First-principles data

With r2SCAN meta-GGA, we obtain for a Zn atom (neighbours O at 1.93, 1.97, 2.06 and 2.19 Å; H at 1.72 Å; nearest metal Ga at 2.93 Å; 1.72 Å from the defect) at interstitial H (charge 0; as H on metal; nearest metals Zn at 1.7 Å, Ga at 2.3 Å, Ga at 2.6 Å, Ga at 2.9 Å and Ga at 3.0 Å) in amorphous oxide with a metal composition of In:Ga:Zn = 1:2:1 (remark: a learned potential made the glass; the isotropic part lacks core polarization; this form is never the stable one in HSE06) a ⁶⁷Zn isotropic hyperfine parameter A_iso of -44.2 MHz, a principal value of A(⁶⁷Zn) with the smallest magnitude of -23.6 MHz, an intermediate-magnitude principal value of the ⁶⁷Zn hyperfine tensor of -48.3 MHz and a ⁶⁷Zn HFC tensor principal value of greatest magnitude of -60.7 MHz.